## Cs3NbF8 (#186)
r²SCAN results
formation energy from the elements: -3.31 eV per atom

## MgIn4 (#123)
r²SCAN results
formation energy from the elements: -0.05 eV per atom

## Sr2Fe2Ge2C (#12)
r²SCAN results
formation energy from the elements: -0.26 eV per atom

## LaMgSi3 (#63)
r²SCAN results
formation energy from the elements: -0.40 eV per atom